{"formula": "Ni(iPr-amd)2 adsorbed on Ni/Si-terminated NiSi(111) precovered with 3.9 I per nm²", "case": "1.54 nm² cell, iPr-amd: N,N'-diisopropylacetamidinate", "xc": "r2SCAN+rVV10//rev-vdW-DF2", "remark": "the same calculation in rev-vdW-DF2 missed its lab check on clean surfaces; the clean surface was searched harder than the layer; it binds differently on the clean surface", "change in E_ads with respect to the pristine surface (positive = less strongly bound) [eV]": 2.31}
{"formula": "SiHI2 adsorbed on Ni-terminated δ-Ni2Si(100) (axes b < a < c) precovered with 13.4 Si per nm²", "case": "1.05 nm² cell", "xc": "RPBE//rev-vdW-DF2", "remark": "the same calculation in rev-vdW-DF2 missed its lab check on clean surfaces; the surface itself rearranges; an adsorbed state may be short-lived", "change in E_ads with respect to the pristine surface (positive = less strongly bound) [eV]": 1.00}